- clean Si(001)-(2×1) with one Sn atom in the nearest equivalent top-layer site not bonded to the reaction site, reaction BH3(g) → BH2* + H* (dissociative adsorption) at the two atoms of one dimer (bare Si and bare Si), A = 2.36 nm² per surface cell: r2SCAN+rVV10 (remark: this method missed its lab check on barriers) activation barrier from the adsorbed state 0.09 eV, relative energy of the transition state (zero = separated reactants) -2.07 eV, reverse reaction barrier 0.02 eV